Calculated properties

Task: estimate the ωB97M-V//r2SCAN+rVV10 with a CCSD(T) cluster correction result for the etch step (*Si)SiCl3 + HCl(g) → *SiH + SiCl4(g) (HCl breaking the last Si-Si back bond; once the site has reacted with 2 HCl) on Si(111) with one H bonded to every outermost Si atom (cell area 1.15 nm²) (remark: not checked against measurements).
Answer: adsorption energy before reaction (negative if bound) -0.18 eV